Computed values

transition-state theory on RPBE//r2SCAN+rVV10 gives the reaction In-O-H* + ZnEt2 → In-O-ZnEt* + C2H6 (next cycle's ligand exchange; following O-H* + InMe3 → O-InMe2* + CH4 and then O-InMe2* + H2O → O-InMe(OH)* + CH4 and then O-InMe(OH)* + H2O → O-In(OH)2* + CH4; the grafted In is bonded to one O and one OH of the surface) on α-cristobalite SiO2(101) with a single-silanol surface concentration of 4.9 × 10¹⁴ cm⁻² (1.63 nm² cell) (remark: r2SCAN+rVV10 missed its lab check on barriers; the starting surface has a lower form) a log10 of the rate of crossing the barrier in s⁻¹ (from the gas at 1 Torr, per free site, 100 °C) of -17.2, a log10 of the rate of crossing the barrier in s⁻¹ (from the gas at 1 Torr, per free site, 200 °C) of -13.6, a log10 of the rate of crossing the barrier in s⁻¹ (from the gas at 1 Torr, per free site, 300 °C) of -11.3 and a log10 of the rate of crossing the barrier in s⁻¹ (from the gas at 1 Torr, per free site, 400 °C) of -9.6.